DFT results

Calculations on scandium tin oxide (Sc₃SnO₂) (space group P6₃/mmc) (+1.5% [0001]/[1-100] shear strain) with HSE06 yield a calculated E_gap of 0.00 eV. Calculations on Co₂PdNi₂ intermetallic (space group C2/m) with EAM (force field) yield an arithmetic mean of the Voigt and Reuss shear moduli of 55.61 GPa, a Young's modulus (Voigt–Reuss–Hill average) of 149.8 GPa, a VRH Poisson's ratio of 0.347, a longitudinal wave velocity of the polycrystalline aggregate of 4.994 km/s, a transverse elastic wave velocity in the polycrystal of 2.418 km/s and a Debye characteristic temperature from elastic data of 354.1 K.